When TiAg [Pmma] (under biaxial strain of +1.2% in the (010) plane) is calculated with HSE06, the D(E) averaged from about 0.2 eV below to about 0.2 eV above E_F is 0.597 states/eV per atom, the spin polarization ratio near the Fermi energy is -5.83 %, the maximum local spin moment is 1.280 Bohr magnetons and the mean biaxial stress (tension positive) is 2.354 GPa.
When IrCuAl2 [Fm-3m] is calculated with optB88-vdW, the V/N is 13.7 A^3/atom.
When ordered In0.2Al0.8As0.8Sb0.2 [Imm2] is calculated with r2SCAN, the V/N is 25.2 A^3/atom.
When HfVSe2Te2 [P2/m] is calculated with r2SCAN+D3(BJ), the lowest optical-branch frequency at the BZ center (negative for an imaginary mode) is 72.65 cm-1.